Compound  Symmetry  Case  Method  Remark  Result  observed
hexagonal VSi$_{2}$  -  -  DFT (PBE)  -  calculated band gap 0.00 eV  band gap 0 eV (a metal, no gap)
Ta$_{2}$NbAl$_{9}$  C2/m  Va$_\text{Ta}^{0}$, vs. pure elements, 24 atoms/cell  DFT-LDA  -  ΔE$_{f}$ 2.06 eV  -
FeB-type MnB (001)  -  4.1 Å thick film  DFT (PBE)  doubtful  vacuum work function 4.71 eV  -
W$_{3}$S$_{5}$Se  Cm  -  DFT-LDA  doubtful: it includes the strain energy of another functional's geometry  heat of formation -0.95 eV/atom  -
lacunar spinel V$_{4}$GaS$_{8}$ (001)  F$\bar{4}$3m  4.8 Å thick film  r2SCAN meta-GGA  doubtful  ionization energy 5.35 eV  -
BP  -  thin (110)-oriented layer, thickness ≈ 11 Å  vdW-DF-C09  -  ionization energy 5.51 eV  -
GeSiO4  P21  neutral O vacancy (site 1 of 4), 24-atom cell, from the pure elements  DFT (PBEsol)  -  ΔE$_{f}$ 3.14 eV  -
YInAl$_{2}$O$_{6}$  R32  -  SevenNet-l3i5 (machine-learned potential)  -  V/N 10.4 Å³ per atom  -
K4Na2Al2AsP3  Cm  -  DFT (PBEsol)  -  average electron effective mass 0.19 mₑ  -
MgCdZn4O6  P3m1  -  DFT (PBE)  doubtful: the cell and its end members may not have kept one structure  mixing energy relative to MgZn$_{2}$O$_{3}$ and CdZn$_{2}$O$_{3}$ in the P3m1 structure 4.392 meV per atom  -
Ag$_{3}$PtAu$_{2}$  C2  -  optB88-vdW  doubtful: it includes the strain energy of another functional's geometry  mixing energy relative to Ag$_{2}$Au and Pt$_{2}$Au in the C2/c structure -18.36 meV per atom  -
GaAlP$_{2}$ (11$\bar{2}$0)  R3m  7.7 Å thick film  HSE06@PBE  -  ionization energy 6.03 eV  -
Al$_{2}$PAs (100)  P$\bar{4}$m2  6.0 Å thick film  DFT-LDA  doubtful: it includes the strain energy of another functional's geometry  surface energy per unit area 1.06 J/m²  -
CaAgZn (001)  C2/m  15.9 Å thick film  DFT (PBEsol)  -  average DOS within approximately ±0.2 eV of the Fermi level 0.518 states/eV per atom  -
HfZrSi$_{2}$O$_{8}$  I$\bar{4}$m2  -  SevenNet-l3i5 (machine-learned potential)  -  V/N 11.2 Å³ per atom  -
cubic PdSe$_{2}$  -  S$_\text{Se}$, sublattice concentration 1/16  DFT (PBE)  -  average DOS within approximately ±0.4 eV of the Fermi level 0.575 states/eV per atom  -
HfNI  R$\bar{3}$m  2D sheet, number of layers: 2  PBE+D3(BJ)  -  electron affinity 4.00 eV  -
CuI  P3m1  2D sheet, number of layers: 2  PBEsol+D3(BJ)  -  ionization energy 4.66 eV  CuI (F-43m): ionisation energy 6 eV (photoemission threshold)
AlNbO4  Pbcn  (010) surface, 5.6 Å film  r2SCAN+rVV10  -  surface energy per unit area 1.06 J/m²  -
Ta$_{2}$NbGe$_{6}$  C222  W$_\text{Ta}$, sublattice concentration 1/8  DFT (PBEsol)  -  average DOS within approximately ±0.4 eV of the Fermi level 0.345 states/eV per atom  -
Si$_{2}$GeC  Ama2  -  GFN1-xTB (tight binding)  -  V/N 16.6 Å³ per atom  -
IrCo$_{2}$Ni$_{3}$Al$_{6}$  I4/mmm  Al$_\text{Ni}^{0}$ (14-fold site), supercell size: 24 atoms  DFT (PBE)  -  mean radial shift ⟨Δr⟩ of the defect's first neighbours (negative if inward) 0.046 Å; displacement d$_{max}$ of the most displaced host atom 0.099 Å  -
InBi  -  thin (100)-oriented layer, thickness ≈ 12 Å  DFT (PBEsol)  -  vacuum work function 4.10 eV  -
SiC (11$\bar{2}$0)  P6$_{3}$/mmc  5.7 Å thick film  DFT (PBEsol)  -  surface energy per unit area 1.86 J/m²  SiC (phase not stated): mean surface energy 2.8 J/m² (ceramic)